Relaxed structures from a DFT study of O on Sb's site at the Sb core of the 90° Shockley partial in GaSb (F-43m)

They can include metastable forms and reference structures, such as a clean host or a free molecule. Learned potentials proposed many of the starting structures, and made any amorphous part.

The defect in the dipole's cell (Ga288OSb287, charge -2, net moment 1 μB), relaxed in r2SCAN:
576
Lattice="21.2393 -21.3152 0.0118 23.7565 21.3152 -0.032 0 0 17.3492" pbc="T T T"
Sb 22.122 -18.207 0.032
Ga 24.597 -17.307 0.022
Sb 16.974 -14.642 0.025
Sb 24.493 -14.648 0.013
Ga 19.48 -13.751 0.022
Ga 26.959 -13.709 0.002
Sb 11.882 -11.112 0.026
Sb 19.442 -11.088 0.014
Ga 21.95 -10.204 0.007
Sb 21.98 -7.543 0.004
Ga 24.489 -6.652 -0.004
Ga 9.303 -6.628 0.024
Ga 16.979 -6.645 0.002
Sb 9.211 -3.961 0.026
Sb 24.609 -3.993 -0.008
Sb 39.165 -4.045 0.048
Ga 4.146 -3.108 0.03
Ga 19.654 -3.102 -0.003
Ga 34.385 -2.822 0.032
Sb 20.017 -0.454 -0.003
Sb 41.302 -0.463 0.033
Sb 22.864 3.104 -0.008
Sb 38.365 3.071 0.036
Sb 15.52 3.243 -0.004
Ga 25.396 3.999 -0.005
Ga 40.851 4.014 0.01
Ga 17.997 4.072 -0.003
Sb 33.113 6.566 0.02
Sb 18.063 6.707 0
Sb 25.509 6.659 -0.005
Ga 28.038 7.528 0.004
Ga 35.634 7.502 0.01
Ga 20.552 7.576 -0.007
Sb 20.571 10.223 0.001
Sb 28.068 10.195 0.001
Ga 15.593 11.101 0.017
Ga 23.061 11.113 -0.005
Ga 30.59 11.074 0.017
Sb 30.558 13.749 0.003
Sb 23.018 13.768 -0.001
Ga 18.028 14.629 0.012
Ga 25.512 14.653 -0.003
Sb 25.406 17.31 -0.002
Ga 20.376 18.196 0.014
Sb 3.774 -0.45 0.115
Ga 1.231 0.448 0.059
Ga 8.602 0.43 0.086
Ga 38.775 0.422 0.103
Ga 33.117 3.868 0.089
Sb 15.553 13.746 0.059
Ga 14.95 0.683 0.341
Ga 12.661 0.669 1.341
Ga 34.415 -0.074 1.868
Sb 13.226 -3.863 2.006
Sb 11.881 3.163 2.023
Sb 30.632 -11.073 2.134
Ga 33.129 -10.238 2.144
Sb 33.107 -7.608 2.142
Ga 28.21 -6.667 2.146
Ga 13.171 -6.554 2.099
Sb 28.309 -4.022 2.142
Ga 30.79 -3.123 2.142
Ga 15.856 -3.043 2.141
Sb 31.456 -0.563 2.072
Sb 23.751 -0.443 2.146
Ga 26.318 0.441 2.087
Sb 34.431 2.786 2.147
Sb 26.661 3.092 2.144
Ga 7.034 4.062 2.126
Ga 14.291 4.16 2.129
Ga 9.421 7.612 2.091
Sb 18.387 -18.194 2.206
Ga 20.873 -17.297 2.201
Sb 20.752 -14.642 2.187
Sb 28.195 -14.612 2.153
Ga 15.665 -13.789 2.194
Ga 23.243 -13.755 2.178
Sb 15.656 -11.102 2.179
Sb 23.2 -11.099 2.171
Ga 10.625 -10.178 2.199
Ga 18.176 -10.202 2.186
Ga 25.689 -10.199 2.167
Sb 25.717 -7.55 2.16
Sb 10.634 -7.476 2.186
Sb 18.212 -7.529 2.188
Ga 20.739 -6.651 2.176
Ga 35.523 -6.589 2.191
Sb 5.455 -3.976 2.207
Sb 20.866 -3.987 2.18
Sb 35.463 -3.914 2.248
Ga 23.397 -3.09 2.16
Ga 37.947 -3.078 2.205
Ga 7.961 -3.024 2.24
Sb 37.393 -0.491 2.167
Sb 16.414 -0.427 2.241
Ga 18.907 0.454 2.197
Ga 42.509 0.467 2.181
Sb 4.599 3.103 2.181
Sb 19.152 3.112 2.166
Ga 29.248 3.928 2.151
Ga 36.938 3.866 2.172
Ga 21.652 4.005 2.163
Sb 29.314 6.611 2.158
Sb 36.908 6.571 2.17
Sb 21.766 6.662 2.162
Sb 14.352 6.771 2.161
Ga 31.867 7.46 2.207
Ga 16.842 7.593 2.167
Ga 24.269 7.558 2.162
Sb 16.842 10.23 2.176
Sb 24.305 10.219 2.165
Sb 31.877 10.166 2.181
Ga 19.324 11.108 2.168
Ga 26.814 11.106 2.167
Sb 19.279 13.752 2.175
Sb 26.787 13.771 2.169
Ga 21.756 14.647 2.169
Ga 29.297 14.671 2.174
Sb 21.644 17.297 2.171
Ga 24.114 18.195 2.164
Sb 23.775 20.855 2.18
Ga 5.085 0.457 2.265
Sb 7.677 -0.359 2.424
Sb 12.668 -0.377 3.873
Ga 12.077 -2.974 4.229
Ga 30.057 0.351 4.155
Ga 38.732 0.445 4.243
Ga 10.675 4.118 4.222
Sb 10.659 6.75 4.245
Sb 24.483 -14.654 4.348
Ga 26.96 -13.76 4.337
Sb 19.451 -11.095 4.347
Sb 26.91 -11.114 4.331
Ga 14.391 -10.166 4.337
Ga 21.957 -10.209 4.34
Ga 29.39 -10.234 4.312
Sb 21.992 -7.55 4.336
Sb 29.386 -7.604 4.318
Sb 14.408 -7.469 4.308
Ga 31.881 -6.801 4.32
Ga 24.496 -6.65 4.327
Sb 31.893 -4.195 4.294
Sb 24.62 -3.996 4.32
Sb 39.184 -4.028 4.347
Ga 19.619 -3.078 4.344
Ga 27.129 -3.103 4.304
Sb 27.499 -0.467 4.256
Sb 41.284 -0.447 4.325
Ga 22.551 0.454 4.347
Sb 30.502 2.993 4.318
Sb 15.439 3.108 4.272
Sb 22.879 3.106 4.325
Sb 38.334 3.093 4.339
Sb 8.209 3.232 4.329
Ga 17.924 4 4.327
Ga 25.414 3.996 4.311
Ga 40.836 4.01 4.334
Sb 18.033 6.657 4.329
Sb 25.524 6.663 4.321
Ga 20.526 7.544 4.328
Ga 28.055 7.54 4.317
Ga 35.631 7.484 4.337
Ga 13.129 7.626 4.325
Sb 20.555 10.196 4.33
Sb 28.094 10.218 4.327
Sb 13.115 10.252 4.323
Ga 15.593 11.133 4.324
Ga 23.045 11.095 4.334
Ga 30.621 11.122 4.336
Sb 15.55 13.777 4.323
Sb 23.006 13.751 4.336
Sb 30.622 13.816 4.334
Ga 18.029 14.645 4.337
Ga 25.498 14.639 4.335
Sb 25.382 17.296 4.334
Ga 20.391 18.213 4.333
Sb 22.128 -18.204 4.369
Ga 24.603 -17.305 4.363
Sb 16.98 -14.645 4.357
Ga 19.486 -13.756 4.355
Sb 11.883 -11.125 4.361
Ga 16.953 -6.606 4.355
Ga 9.387 -6.508 4.364
Sb 17.044 -3.932 4.362
Sb 9.411 -3.794 4.367
Ga 4.112 -3.123 4.364
Sb 3.757 -0.461 4.367
Sb 19.995 -0.431 4.417
Ga 15.154 0.435 4.388
Ga 1.245 0.455 4.356
Ga 33.167 3.69 4.357
Sb 33.138 6.459 4.356
Ga 34.268 -3.13 4.512
Ga 8.788 0.663 4.699
Sb 33.801 -0.537 4.865
Ga 11.073 0.655 5.699
Sb 31.234 -0.658 6.291
Ga 30.758 -3.24 6.448
Ga 26.317 0.457 6.435
Sb 11.823 3.147 6.369
Ga 9.428 7.584 6.436
Sb 18.362 -18.202 6.542
Ga 20.856 -17.309 6.538
Sb 20.743 -14.65 6.529
Sb 28.189 -14.611 6.521
Ga 15.7 -13.751 6.522
Ga 23.237 -13.766 6.521
Sb 15.673 -11.078 6.502
Sb 23.191 -11.108 6.513
Sb 30.632 -11.095 6.477
Ga 10.625 -10.185 6.525
Ga 18.193 -10.197 6.513
Ga 25.68 -10.213 6.498
Ga 33.116 -10.229 6.508
Sb 25.699 -7.565 6.499
Sb 33.11 -7.606 6.508
Sb 10.632 -7.484 6.529
Sb 18.228 -7.533 6.504
Ga 20.752 -6.653 6.502
Ga 28.191 -6.696 6.487
Ga 35.589 -6.745 6.547
Ga 13.165 -6.557 6.497
Sb 28.267 -4.056 6.485
Sb 5.428 -4.014 6.523
Sb 20.88 -3.994 6.494
Sb 13.213 -3.863 6.485
Ga 7.92 -3.054 6.516
Ga 23.41 -3.096 6.487
Ga 37.962 -3.136 6.518
Sb 23.787 -0.452 6.489
Sb 37.71 -0.478 6.483
Ga 42.522 0.46 6.486
Sb 4.595 3.112 6.523
Sb 19.127 3.106 6.501
Sb 26.652 3.104 6.478
Ga 14.307 4.018 6.455
Ga 21.644 3.992 6.488
Ga 29.222 3.962 6.451
Ga 37.043 3.965 6.534
Ga 7.041 4.068 6.527
Sb 29.304 6.633 6.485
Sb 36.952 6.639 6.51
Sb 14.33 6.67 6.471
Sb 21.759 6.654 6.495
Ga 24.268 7.543 6.49
Ga 31.858 7.469 6.488
Ga 16.808 7.569 6.486
Sb 16.822 10.219 6.49
Sb 24.301 10.204 6.498
Sb 31.875 10.171 6.498
Ga 19.315 11.084 6.494
Ga 26.811 11.086 6.496
Sb 19.278 13.729 6.49
Sb 26.774 13.75 6.5
Ga 21.751 14.648 6.502
Ga 29.283 14.638 6.499
Sb 21.645 17.303 6.502
Ga 24.119 18.202 6.506
Sb 23.82 20.868 6.509
Sb 35.551 -4.122 6.582
Ga 15.807 -3.001 6.554
Sb 7.333 -0.436 6.622
Ga 4.85 0.448 6.578
Ga 18.678 0.462 6.575
Sb 34.547 2.989 6.624
Sb 16.074 -0.34 6.736
Ga 35.214 0.38 6.878
Sb 11.071 -0.41 8.209
Ga 30.115 0.428 8.498
Ga 29.409 -10.204 8.645
Sb 14.442 -7.52 8.644
Ga 27.119 -3.097 8.646
Ga 11.707 -3.006 8.557
Sb 27.534 -0.458 8.588
Ga 38.889 0.419 8.636
Ga 22.545 0.457 8.633
Sb 30.483 3.07 8.624
Ga 25.404 3.997 8.647
Ga 10.688 4.092 8.558
Sb 10.649 6.718 8.602
Ga 13.132 7.567 8.639
Sb 13.123 10.192 8.642
Sb 22.117 -18.211 8.711
Ga 24.592 -17.312 8.7
Sb 24.487 -14.654 8.69
Sb 16.971 -14.644 8.699
Ga 19.479 -13.754 8.698
Ga 26.953 -13.718 8.678
Sb 11.881 -11.111 8.702
Sb 19.441 -11.09 8.689
Sb 26.918 -11.077 8.671
Ga 14.402 -10.2 8.675
Ga 21.949 -10.206 8.681
Sb 29.424 -7.562 8.655
Sb 21.979 -7.545 8.679
Ga 24.487 -6.653 8.668
Ga 31.916 -6.697 8.673
Ga 9.302 -6.631 8.698
Ga 16.979 -6.645 8.676
Sb 31.96 -4.054 8.662
Sb 39.196 -4.089 8.664
Sb 9.209 -3.963 8.702
Sb 17.102 -3.982 8.667
Sb 24.606 -3.994 8.665
Ga 4.143 -3.112 8.707
Ga 19.653 -3.1 8.666
Sb 20.022 -0.452 8.663
Sb 41.382 -0.466 8.68
Sb 8.272 3.107 8.663
Sb 22.869 3.107 8.658
Sb 38.35 3.053 8.703
Sb 15.52 3.245 8.668
Ga 33.091 3.883 8.71
Ga 40.84 4.009 8.692
Ga 17.994 4.083 8.665
Sb 33.106 6.576 8.686
Sb 18.056 6.722 8.663
Sb 25.513 6.657 8.661
Ga 28.043 7.524 8.659
Ga 35.633 7.503 8.675
Ga 20.55 7.577 8.663
Sb 20.565 10.224 8.668
Sb 28.07 10.191 8.669
Ga 15.605 11.07 8.679
Ga 23.057 11.11 8.667
Ga 30.597 11.054 8.678
Sb 15.572 13.701 8.707
Sb 30.561 13.735 8.673
Sb 23.013 13.765 8.671
Ga 18.045 14.59 8.663
Ga 25.509 14.649 8.672
Sb 25.403 17.307 8.674
Ga 20.394 18.185 8.678
Ga 34.46 -3.258 8.814
Sb 3.772 -0.454 8.801
Ga 1.23 0.445 8.755
Ga 8.598 0.428 8.762
Ga 14.952 0.684 9.013
Sb 34.986 -0.694 9.333
Ga 12.663 0.668 10.015
Sb 13.226 -3.863 10.68
Sb 37.585 -0.655 10.675
Sb 11.882 3.161 10.697
Sb 28.19 -14.624 10.828
Sb 23.195 -11.103 10.847
Sb 30.623 -11.099 10.809
Ga 33.123 -10.284 10.821
Ga 25.685 -10.204 10.842
Sb 33.108 -7.664 10.821
Sb 25.708 -7.552 10.835
Ga 20.732 -6.657 10.849
Ga 28.203 -6.672 10.821
Ga 13.17 -6.555 10.775
Sb 28.295 -4.018 10.816
Ga 30.795 -3.161 10.834
Ga 23.383 -3.093 10.828
Ga 15.856 -3.042 10.815
Sb 31.074 -0.501 10.761
Sb 23.716 -0.443 10.819
Ga 26.264 0.457 10.751
Sb 19.152 3.12 10.835
Sb 26.644 3.101 10.817
Ga 21.656 4.006 10.833
Ga 29.222 3.953 10.819
Ga 7.031 4.052 10.801
Ga 14.292 4.158 10.804
Sb 36.882 6.55 10.845
Sb 29.302 6.627 10.833
Sb 21.765 6.665 10.834
Sb 14.353 6.768 10.835
Ga 9.416 7.591 10.767
Ga 16.843 7.59 10.844
Ga 24.271 7.555 10.832
Sb 24.303 10.217 10.838
Ga 19.326 11.099 10.844
Ga 26.814 11.1 10.839
Sb 19.28 13.742 10.849
Sb 26.784 13.766 10.843
Ga 21.755 14.64 10.846
Ga 29.297 14.663 10.844
Sb 21.644 17.292 10.847
Ga 24.114 18.191 10.843
Sb 18.378 -18.202 10.886
Ga 20.868 -17.303 10.88
Sb 20.746 -14.648 10.864
Ga 15.65 -13.808 10.868
Ga 23.238 -13.76 10.855
Sb 15.646 -11.116 10.855
Ga 10.624 -10.181 10.876
Ga 18.169 -10.213 10.86
Sb 10.633 -7.478 10.862
Sb 18.205 -7.537 10.863
Ga 35.583 -6.817 10.925
Sb 5.454 -3.983 10.882
Sb 20.855 -3.992 10.851
Ga 37.994 -3.265 10.857
Ga 7.959 -3.027 10.915
Sb 16.419 -0.425 10.913
Ga 5.081 0.451 10.948
Ga 18.913 0.459 10.865
Ga 42.477 0.457 10.884
Sb 4.597 3.096 10.856
Ga 36.933 3.834 10.861
Ga 31.858 7.458 10.884
Sb 16.842 10.224 10.857
Sb 31.876 10.164 10.859
Sb 23.754 20.849 10.876
Sb 35.553 -4.2 10.994
Sb 34.284 2.999 10.956
Sb 7.674 -0.362 11.102
Ga 33.526 0.437 11.206
Sb 12.674 -0.377 12.547
Ga 12.079 -2.973 12.903
Ga 29.862 0.435 12.893
Sb 15.442 3.109 12.947
Ga 10.676 4.112 12.898
Sb 10.658 6.741 12.921
Sb 22.129 -18.21 13.044
Ga 24.603 -17.31 13.037
Sb 16.958 -14.669 13.034
Sb 24.479 -14.66 13.023
Ga 19.47 -13.773 13.031
Ga 26.956 -13.77 13.011
Sb 11.878 -11.132 13.039
Sb 19.439 -11.109 13.022
Sb 26.901 -11.125 13.006
Ga 29.382 -10.254 12.984
Ga 14.386 -10.174 13.014
Ga 21.947 -10.219 13.016
Sb 21.98 -7.559 13.01
Sb 29.368 -7.626 12.989
Sb 14.405 -7.475 12.983
Ga 31.866 -6.856 12.985
Ga 24.483 -6.658 13.001
Ga 16.95 -6.61 13.03
Ga 9.387 -6.508 13.038
Sb 31.86 -4.249 12.979
Sb 24.594 -4.002 12.991
Sb 17.041 -3.935 13.037
Sb 9.412 -3.795 13.041
Ga 4.11 -3.126 13.04
Ga 19.615 -3.079 13.018
Ga 27.098 -3.108 12.976
Sb 3.746 -0.465 13.049
Sb 27.372 -0.456 12.959
Sb 41.173 -0.467 12.998
Ga 1.228 0.448 13.045
Ga 38.563 0.419 13.004
Ga 22.542 0.456 13.033
Sb 30.435 3.043 13.022
Sb 22.875 3.108 13.002
Sb 38.296 3.072 13.034
Sb 8.21 3.227 13.004
Ga 17.928 4 13.003
Ga 25.409 3.999 12.994
Ga 40.823 3.984 13.013
Sb 18.034 6.657 13.009
Sb 25.521 6.665 12.999
Ga 20.527 7.545 13.006
Ga 28.051 7.542 13.004
Ga 35.623 7.475 13.028
Ga 13.13 7.61 13.004
Sb 13.117 10.232 13.004
Sb 20.553 10.199 13.012
Sb 28.092 10.219 13.006
Ga 15.608 11.073 13.042
Ga 23.045 11.093 13.01
Ga 30.617 11.124 13.013
Sb 23.003 13.75 13.016
Sb 30.622 13.817 13.008
Ga 18.042 14.607 13.029
Ga 25.497 14.635 13.011
Sb 25.378 17.293 13.014
Ga 20.397 18.204 13.014
Sb 39.207 -4.068 13.052
Ga 34.272 -3.302 13.133
Sb 19.988 -0.431 13.094
Ga 15.16 0.435 13.063
Sb 33.101 6.522 13.093
Sb 15.579 13.704 13.088
Ga 33.079 3.797 13.189
Ga 8.794 0.659 13.373
Sb 33.757 -0.727 13.632
Ga 11.078 0.654 14.373
Sb 31.137 -0.681 14.904
Sb 11.824 3.146 15.046
Ga 30.713 -3.277 15.12
Ga 14.309 4.016 15.133
Ga 9.43 7.584 15.111
Sb 18.362 -18.209 15.214
Ga 20.857 -17.315 15.208
Sb 20.738 -14.657 15.203
Sb 28.191 -14.61 15.196
Ga 15.672 -13.787 15.201
Ga 23.233 -13.77 15.195
Sb 15.658 -11.103 15.178
Sb 23.186 -11.113 15.188
Sb 30.632 -11.094 15.152
Ga 10.624 -10.182 15.205
Ga 18.18 -10.213 15.188
Ga 25.675 -10.219 15.173
Ga 33.119 -10.235 15.183
Sb 25.688 -7.572 15.172
Sb 33.103 -7.61 15.183
Sb 10.632 -7.482 15.203
Sb 18.22 -7.545 15.179
Ga 20.744 -6.66 15.178
Ga 28.18 -6.706 15.159
Ga 13.166 -6.557 15.172
Sb 28.227 -4.067 15.151
Sb 5.429 -4.013 15.197
Sb 20.871 -3.999 15.17
Sb 13.214 -3.863 15.16
Ga 37.968 -3.168 15.211
Ga 7.922 -3.054 15.19
Ga 23.401 -3.1 15.168
Ga 15.807 -3.001 15.23
Sb 23.765 -0.453 15.186
Ga 4.857 0.448 15.247
Ga 42.438 0.444 15.175
Ga 26.286 0.464 15.175
Sb 4.598 3.112 15.196
Sb 19.128 3.103 15.177
Sb 26.633 3.11 15.174
Ga 36.979 3.889 15.242
Ga 21.643 3.992 15.169
Ga 29.196 3.969 15.186
Ga 7.044 4.069 15.2
Sb 29.294 6.641 15.182
Sb 36.918 6.584 15.194
Sb 14.332 6.666 15.153
Sb 21.759 6.654 15.173
Ga 24.267 7.543 15.17
Ga 31.834 7.512 15.216
Ga 16.815 7.552 15.18
Sb 16.833 10.197 15.205
Sb 24.301 10.204 15.175
Sb 31.865 10.2 15.191
Ga 19.317 11.087 15.184
Ga 26.81 11.086 15.176
Sb 19.277 13.735 15.198
Sb 26.775 13.75 15.176
Ga 29.282 14.64 15.173
Ga 21.75 14.651 15.184
Sb 21.639 17.308 15.192
Ga 24.114 18.205 15.185
Sb 23.768 20.866 15.183
Ga 35.564 -6.713 15.259
Sb 35.527 -4.064 15.302
Sb 37.607 -0.531 15.284
Sb 7.338 -0.436 15.295
Ga 18.677 0.46 15.255
Sb 16.073 -0.34 15.413
Sb 34.49 2.832 15.38
Ga 35.056 0.106 15.774
Sb 11.074 -0.41 16.882
Ga 11.708 -3.005 17.231
Ga 10.689 4.096 17.233
Sb 26.927 -11.065 17.344
Ga 14.402 -10.201 17.349
Ga 29.419 -10.18 17.317
Sb 14.442 -7.52 17.318
Sb 29.438 -7.534 17.325
Ga 31.933 -6.645 17.334
Sb 17.103 -3.983 17.343
Sb 31.977 -3.99 17.313
Ga 27.122 -3.095 17.332
O 34.501 -0.88 17.325
Sb 27.599 -0.466 17.268
Ga 30.233 0.368 17.287
Ga 22.538 0.455 17.331
Sb 30.51 3.037 17.314
Sb 8.273 3.111 17.338
Sb 10.65 6.724 17.279
Ga 13.133 7.575 17.317
Sb 13.121 10.203 17.323
